PBEsol run on IrNiAg3Pt2 in Cm finished: volume = 14.9 Å³ per atom
r2SCAN run on AlTa2W8 in C2/m finished: crystal density = 17.38 g/cm3, nearest-neighbor distance averaged over all atoms = 2.716 Å, lattice parameter a = 16.16 Å, length of lattice vector b = 3.190 Å, c lattice constant = 7.145 Å, conventional unit-cell parameter β = 105.2 degrees
LAK run on LuYTl6 in P4/mmm (remark: doubtful: it includes the strain energy of another functional's geometry) finished: formation energy from the elements = 0.03 eV per atom
r2SCAN+D3(BJ)-ATM run on C5H4N2O2 in P21/m, under uniaxial strain of -3% in the [010] direction (remark: doubtful) finished: electron effective mass = 3.10 m_0
LDA run on BeCd5Se6 in P3m1 finished: calculated Eg (direct) = 0.458 eV
r2SCAN run on Cd4CuO5 in R3m, at p = 8 GPa finished: density of states within about 0.2 eV of the Fermi energy = 0.242 states/eV per atom, spin polarisation of the electronic states near the Fermi level = -88.30 %, highest spin magnetic moment among all atomic sites = 0.610 μB
HSE06 run on La2Y3ScSe9 in P3m1 finished: crystal density = 5.283 g/cm3, nearest-neighbor distance averaged over all atoms = 2.865 Å, lattice parameter a = 4.575 Å, c lattice constant = 22.55 Å, average first-shell bond length around the Se site = 3.194 Å
rev-vdW-DF2 run on ordered Mo0.75W0.25S3 in Cm finished: volume = 23.7 Å³ per atom